r2SCAN+D4 run on PtTe2 (space group P-3m1) finished: K_0 = 53 GPa